DFT results

Formula & Theory & Remark & Desorption rate constant at 200 °C, log10(k/s⁻¹) & Desorption rate constant at 300 °C, log10(k/s⁻¹) & Desorption rate constant at 400 °C, log10(k/s⁻¹) \\
\hline
adsorbed CH₂CNH on Hf/N-terminated HfN(100) & detailed balance with unit sticking on RPBE//rev-vdW-DF2 & the same calculation in rev-vdW-DF2 missed its lab check on binding energies & -0.2 & 3.0 & 5.2 \\
SiH2Cl2 adsorbed on Si-terminated TaSi2(10-12) & detailed balance with unit sticking on optB88-vdW//rev-vdW-DF2 & the same calculation in rev-vdW-DF2 missed its lab check on binding energies; some starts fell apart, so it may be short-lived & 9.4 & 10.7 & 11.6 \\
cyclo[CH₂CH₂CH₂CH₂CH₂] adsorbed on silicon-terminated C54-TiSi₂(111) & detailed balance with unit sticking on r2SCAN+rVV10//rev-vdW-DF2 & the same calculation in rev-vdW-DF2 missed its lab check on binding energies & 11.8 & 12.4 & 12.8 \\
Si₂Cl₆ on Ni-terminated δ-Ni₂Si(100), axes b < a < c & detailed balance with unit sticking on optB88-vdW//rev-vdW-DF2 & the same calculation in rev-vdW-DF2 missed its lab check on binding energies & 5.5 & 7.5 & 8.9 \\
Al(CH3)3 adsorbed on Al-terminated γ-TiAl(110) & detailed balance with unit sticking on r2SCAN+rVV10//rev-vdW-DF2 & the same calculation in rev-vdW-DF2 missed its lab check on binding energies; some starts fell apart, so it may be short-lived; the slab's lower magnetic state isn't used & 5.7 & 7.8 & 9.2 \\
H₂O adsorbate on Mo(321) & detailed balance with unit sticking on r2SCAN+rVV10//rev-vdW-DF2 & the same calculation in rev-vdW-DF2 missed its lab check on binding energies & 5.4 & 7.1 & 8.2 \\
adsorbed NH₃ on Al/Co-terminated CoAl(110) & detailed balance with unit sticking on RPBE//rev-vdW-DF2 & the same calculation in rev-vdW-DF2 missed its lab check on binding energies & 11.3 & 12.0 & 12.5 \\
adsorbed SiH₂F₂ on Ni–Si-terminated NiSi(010) (lattice constants ordered b < a < c) & detailed balance with unit sticking on r2SCAN+rVV10//rev-vdW-DF2 & the same calculation in rev-vdW-DF2 missed its lab check on binding energies & 5.8 & 7.7 & 9.0 \\
Cl adatom on Al/Sc-terminated Al₃Sc(111) & detailed balance with unit sticking on rev-vdW-DF2 & this method missed its lab check on binding energies & -28.4 & -21.0 & -15.8 \\
cyclo-[C(C(CH₂)(CH₃))CHCHC(CH₃)CHCH] on Ru(101̄1) & detailed balance with unit sticking on r2SCAN+rVV10//rev-vdW-DF2 & the same calculation in rev-vdW-DF2 missed its lab check on binding energies & -30.3 & -21.5 & -15.3 \\
TaI₃ adsorbate on an ε-TaN(101̄1) slab with N termination & detailed balance with unit sticking on rev-vdW-DF2 & this method missed its lab check on binding energies; some starts fell apart, so it may be short-lived & -52.1 & -39.7 & -31.0 \\
Si₂Cl₆/PtSi(011), Si-terminated, axes b < a < c & detailed balance with unit sticking on r2SCAN+rVV10//rev-vdW-DF2 & the same calculation in rev-vdW-DF2 missed its lab check on binding energies & 11.5 & 12.3 & 12.9 \\
adsorbed CH₂CCH₂ on Si-terminated NiSi₂(111) & detailed balance with unit sticking on optB88-vdW//rev-vdW-DF2 & the same calculation in rev-vdW-DF2 missed its lab check on binding energies & -2.1 & 1.4 & 3.9 \\
adsorbed NO on Co/Si-terminated CoSi(100) & detailed balance with unit sticking on RPBE//rev-vdW-DF2 & the same calculation in rev-vdW-DF2 missed its lab check on binding energies & -5.4 & -1.7 & 0.9 \\
CH₃C(O)CHCCH₂/IrSi(011), Si-terminated, axes b < a < c & detailed balance with unit sticking on optB88-vdW//rev-vdW-DF2 & the same calculation in rev-vdW-DF2 missed its lab check on binding energies & -9.6 & -4.4 & -0.8 \\
adsorbed MoCl₅ on Si-terminated Mo₅Si₃(110) & detailed balance with unit sticking on optB88-vdW//rev-vdW-DF2 & the same calculation in rev-vdW-DF2 missed its lab check on binding energies & -20.0 & -13.2 & -8.4 \\